Computed values

compound  symmetry  case  theory  remark  result
ordered Si0.5Ge0.5  Pmma, No. 51  -  MACE-MPA-0 (machine-learned potential)  -  atomic volume 21.7 A^3/atom
In6AlN7  C2/m, No. 12  -  HSEsol  -  computed band gap 1.00 eV
TiSiC2  R3m, No. 160  -  optB88-vdW  -  harmonic mean of the directional hole effective masses 1.415 mₑ
Na3OI  Pm-3m  +2.4% biaxial strain in the (001) plane  HSE06@PBE  -  computed band gap 3.34 eV
AgCu3O2  Cmce  +1% uniaxial strain along [100]  GLLB-SC  -  computed band gap 0.99 eV
CeNi4Ge  Cmmm, No. 65  -  optB86b-vdW  doubtful  average DOS within approximately ±0.2 eV of the Fermi level 1.164 states/eV per atom
ScAlN2  P4/mmm  -  DFT (PBE)  -  K_0 213 GPa
SrPd2As2  I4/mmm, No. 139  -  revTPSS  doubtful: it includes the strain energy of another functional's geometry  ΔE_f -0.76 eV atom⁻¹